Calculated properties

r2SCAN+rVV10 predicts that KCeMnTe$_3$ [Cmcm] has a magnetic moment of 0.0 μ_B/atom. r2SCAN predicts that Y$_3$Ni$_7$Pd$_2$ [R$\bar{3}$m] has a magnetic moment of 0.1 μ_B/atom. r2SCAN gives Mg14MnCu [P-6m2] a magnetic moment of 0.2 μ_B/atom. r2SCAN gives MgZrMn$_2$Ge$_2$ [P4mm] a magnetic moment of 0.0 μ_B/atom. r2SCAN gives Ca$_3$FeN$_3$ [Cmcm] a magnetic moment of 0.0 μ_B/atom. r2SCAN gives InPuO4(OH)2 [P-1] a magnetic moment of 0.0 μ_B/atom. r2SCAN+U+rVV10 predicts that Cs$_3$Pb$_2$CuCl$_9$ [C2/m] has a magnetic moment of 0.0 μ_B/atom. r2SCAN predicts that Y$_2$Mn$_{17}$C$_2$ [P1] has a magnetic moment of 0.2 μ_B/atom. r2SCAN+U predicts that Ce$_2$Br$_2$Cl$_3$ [C2/m] has a magnetic moment of 0.0 μ_B/atom. r2SCAN+U gives Eu3Mn2AmO8 [Amm2] a magnetic moment of 0.0 μ_B/atom. r2SCAN+rVV10 gives RbEuS$_2$ [R$\bar{3}$m] a magnetic moment of 1.5 μ_B/atom. r2SCAN gives Cr(SH)S [Pnma] a magnetic moment of 0.8 μ_B/atom. r2SCAN+rVV10 gives Rb$_2$CdU$_3$S$_8$ [R3m] a magnetic moment of 0.4 μ_B/atom. r2SCAN gives Sc$_3$Mg$_2$In [P4/mmm] a magnetic moment of 0.0 μ_B/atom. r2SCAN+U predicts that CaCrF$_5$ [P2$_1$2$_1$2$_1$] has a magnetic moment of 0.4 μ_B/atom. r2SCAN gives LiPuIr [P4/nmm] a magnetic moment of 0.0 μ_B/atom.